Simulation summary

HSE06+D3(BJ) run on TaMo3Se6Te2 (space group Cm), +2% uniaxial strain along [100] finished: DOS within ~0.4 eV of EF = 0.306 states/eV per atom
PBEsol run on Mg2Ni3As (space group R-3m) finished: volume = 13.4 Å3/atom
r²SCAN run on SrBi2S4 (space group Cmcm) finished: lattice parameter along the a axis = 4.038 Å, cell parameter along the b axis = 13.34 Å, lattice constant c = 13.70 Å, crystallographic density Dx = 5.702 g/cc, average nearest-neighbour interatomic distance = 2.791 Å
OFR2 run on Sc2PtPdGa2 (space group P-6m2), on the lattice of Ti2PtPdGa2 finished: DOS within ~0.2 eV of EF = 0.474 states/eV per atom
r²SCAN run on sigma-Ta2Al (space group P42/mnm), +0.5% uniaxial strain along [100] finished: calculated energy band gap = 0.00 eV; vs observed: unstrained Ta2Al (P42/mnm): band gap = 0 eV (metallic, no gap)
HSE12 run on C10H8As3O6Ta (space group C2) finished: calculated energy band gap = 2.71 eV
PET-OMAD-S (machine-learned potential) run on InAlTe2 (space group R3m) finished: lowest zone-center optical phonon frequency (negative if imaginary) = 59.37 cm-1
PBEsol run on Bi2RuAlO6 (space group R-3) finished: DOS within ~0.2 eV of EF = 0.443 states/eV per atom, spin polarisation of the electronic states near the Fermi level = -85.91 %, maximum local spin moment = 0.719 μB